First-principles data

polar orthorhombic HfO2 (Pca21, orthorhombic), strontium–tantalum defect pair (Sr_Hf–Ta_Hf) | HSE06 (remark: some electrons of Sr_Hf–Ta_Hf(-5) may be the host's own; Sr_Hf–Ta_Hf(-5) may not be converged; some electrons of Ta_Hf(-3) may be the host's own) | binding energy Eb for (Sr_Hf-Ta_Hf)′′′′′ formed from Sr_Hf′′ + Ta_Hf′′′ (energy released on pairing): -0.54 eV